Within r2SCAN+rVV10, methoxo(methyl)bis(methylcyclopentadienyl)hafnium adsorbed on chlorinated m-HfO$_2$(-111) (2.3 terminal Cl/nm², 6.9 bridging Cl/nm²) (surface cell area 1.31 nm²) (remark: includes the strain of a crowded layer) is found to have a change in the cell's dipole moment on adsorption (positive if its positive end points outward) of 0.27 e Å, a zero-point correction to the adsorption energy of 0.03 eV and a harmonic entropy of adsorption (250 °C, 1 bar) of -208 J/(mol K).